{"formula": "SrCaNF", "sg": "R3m", "case": "(11-20) surface, 7.2 Å film", "xc": "PBEsol", "electron affinity [eV]": 1.77}
{"formula": "Ga2SiS(110) surface", "sg": "I-42d, No. 122", "case": "t_film = 11.7 Å", "xc": "BEEF-vdW", "electron affinity [eV]": 4.27}